We ran rev-vdW-DF2 on an ordered monolayer of the amine C12H27N (R-NH2 → RNH2*, R = dodecyl) on bare Al(111) (4.84 molecules per nm², 1 per cell) (remark: this kind of calculation missed its lab check; such tilts were far too large) and found that its polar angle of the tail axis measured from the substrate normal is 35 degrees.
We ran DD-PBE0 on HSE06 geometries on a tungsten-for-titanium substitution in rutile titanium dioxide (charge 0, spin 1, about Cs symmetry, nucleus: W with 6 O at 1.87 to 1.99 Å, part of the defect, 3.61 Å from the atom with the most spin) and found that its Voronoi atomic spin population ρ is 0.591 electrons.
When heavily germanium-doped AlAs (F-43m, 1.4×10²¹ dopant atoms/cm³ on 6.25% of the aluminum sites) (periodically repeated neutral dopants, lattice constants fixed at the undoped r2SCAN values, no SOC) is calculated with LAK on r²SCAN geometries (remark: not checked against measurements), the mean energy of the minority-spin Ge s level in the conduction band (above the valence band edge) is 2.27 eV, the bottom of the minority-spin Ge s level in the conduction band (above the valence band edge) is 2.01 eV, the top of the minority-spin Ge s level in the conduction band (above the valence band edge) is 2.39 eV, the filling of the minority-spin Ge s level in the conduction band is 2 % and the share on Ge of the minority-spin Ge s level in the conduction band is 29 %.
We ran transition-state theory on HSE06-D3(BJ)//r²SCAN+rVV10 on the etch step (*Ge)2(*GeF)GeF + H2O(g) → (*Ge)2(*GeF)Ge(OH) + HF(g) (H2O replacing F) on fluorine-passivated Ge(100)-2×1 surface with one fluorine atom on each dimer atom (in-plane cell area of 1.28 nm²) (remark: r2SCAN+rVV10 missed its lab check on barriers) and found that its log base 10 of the number of barrier crossings per second per open site from the gas at 25 °C and 1 Torr is -0.8, its log base 10 of the number of barrier crossings per second per open site from the gas at 250 °C and 1 Torr is 0.3, its log base 10 of the number of barrier crossings per second per open site from the gas at 600 °C and 1 Torr is 1.0, its log₁₀ of the surface reaction rate constant k (s⁻¹) from the adsorbed state at 25 °C is -0.2, its log₁₀ of the surface reaction rate constant k (s⁻¹) from the adsorbed state at 250 °C is 5.0 and its log₁₀ of the surface reaction rate constant k (s⁻¹) from the adsorbed state at 600 °C is 7.6.
When a hafnium-for-aluminum substitution adjacent to an yttrium-for-aluminum substitution in aluminum nitride (AlN) (charge -1, spin 1, about Cs symmetry, nucleus: Y with 5 N at 2.18 to 2.97 Å, part of the defect, 2.92 Å from the atom with the most spin) is calculated with HSE06 (remark: hardly checked against measurements for such a metal; the orbital term is left out, and may be large; the isotropic part lacks core polarization), the ⁸⁹Y Fermi contact coupling a_iso is -16.7 MHz and the anisotropic ⁸⁹Y hyperfine parameter b (A∥ = a + 2b) is -3.48 MHz.
When the band of the Mo-O stretch of O bonded to Mo (one mode per cell) at the reacting site before the step O-H* + O-MoOCl3* → (O)2MoOCl2* + HCl (earlier: MoOCl4 binds at O-H and loses Cl as HCl) on amorphous SiO2 with 4.1 OH per nm² (1.5 nm² cell) is calculated with r²SCAN+rVV10 (remark: such values missed their lab check in r2SCAN+rVV10; one small patch, and a learned potential made the glass), the band position (harmonic approximation) is 1054 cm⁻¹ and the harmonic frequency ω of the deuterated analog (D for H) is 1053 cm⁻¹.
We ran HSE06 on a lutetium-for-hafnium substitution adjacent to a titanium-for-hafnium substitution in monoclinic hafnium oxide (P21/c, no. 14) (charge 0, spin 1/2, about C1 symmetry, nucleus: O with 3 Hf at 2.04 to 2.15 Å, 2.74 Å from the atom with the most spin) and found that its l = 1 component of the spin population in the atom's PAW sphere is 0.032 electrons.
When gaseous AsMe2(OtBu) (name: (tert-butoxy)dimethylarsine) is calculated with binary-encounter-Bethe (BEB) theory on Hartree-Fock orbitals with an ωB97M-V threshold (remark: not checked against measurements), the Maxwell-averaged electron ionisation rate coefficient ⟨σv⟩ at Te = 2 eV is 5.3e-16 m³/s, the Maxwell-averaged electron ionisation rate coefficient ⟨σv⟩ at Te = 3 eV is 4e-15 m³/s, the Maxwell-averaged electron ionisation rate coefficient ⟨σv⟩ at Te = 5 eV is 2.6e-14 m³/s and the Maxwell-averaged electron ionisation rate coefficient ⟨σv⟩ at Te = 10 eV is 1.4e-13 m³/s.